Crystal & System & Functional & Remark & Result \\
\hline
interstitial H near the interface of h-BN on monolayer WSe₂ & 3.3 Å into the h-BN from interface 2, bonded to 1 N at charge +1, bonded to 2 B at charge -1 & HISS & one site in one model; includes a wider rearrangement of the stack; not converged with the cell's size; the same calculation in HSE06 missed its lab check & ε(+1/-1) − E_VBM (monolayer WSe₂) 1.64 eV \\
O vacancy near the interface of amorphous Al₂O₃ on single-layer WSe₂ & at a depth of 5.5 Å in amorphous Al₂O₃ from interface 2, 3-fold coordinated by Al & HISS & one site in one model; a metastable level in HSE06; the same calculation in HSE06 missed its lab check & ε(+1/0) − E_VBM (monolayer WSe₂) 1.05 eV \\